formula	symmetry	case	theory	remark	result
cubic Ta3Pt	Pm-3n	-	PET-OMAD-S (machine-learned potential)	-	V/N 16.9 Å³/atom
FrLuSe2	R-3m	-	LDA+SOC	doubtful	electron band mass 0.41 m_0
tetragonal LaHgSbO	P4/nmm	-	LDA	doubtful: it includes the strain energy of another functional's geometry	ΔHf -1.78 eV/atom
tetragonal dihafnium silicide	I4/mcm	ε_biax = +2.4% in the (001) plane	HSEsol	doubtful	mean density of states in a window of roughly ±0.2 eV centred on EF 0.316 states/eV per atom
orthorhombic HfSn2	Cmcm	-2.25% (001) biaxial strain, out-of-plane dimension fixed	HSE06	-	calculated VBM–CBM gap 0.00 eV
rhombohedral niobium disulfide	R-3m	-	HSE06+D3(BJ)	-	lowest zone-centre optic mode frequency (negative when imaginary) 238.4 cm^-1
monoclinic Cs2ThAu2Se4	C2/m	-	GGA-PBEsol	-	calculated VBM–CBM gap 1.34 eV
Hf2TiMnAl3	P6mm	-	r²SCAN+SOC	doubtful	mean density of states in a window of roughly ±0.4 eV centred on EF 0.542 states/eV per atom; highest spin moment of any atom 3.402 Bohr magnetons; largest orbital moment magnitude on any atom 0.033 Bohr magnetons; E_mix (ref. Hf2Ti2Al3 and Hf2Mn2Al3, both P6/mmm) -11.93 meV atom⁻¹